With SevenNet-l3i5 (machine-learned potential), we obtain for NaS (F4̄3m) an E − E(P6̄2m) of 640.1 meV per atom.

Calculations on NaO (P63/mmc) with AM05 yield an E − E(P6̄2m) of 625.4 meV per atom.

Calculations on orthorhombic BaI₂ (Pnma) with r²SCAN+D3(BJ) yield an E − E(P6̄2m) of -2.03 meV per atom.

Calculations on RbO (F4̄3m) with rSCAN (remark: doubtful: it includes the strain energy of another functional's geometry) yield an E − E(P6̄2m) of 845.0 meV per atom.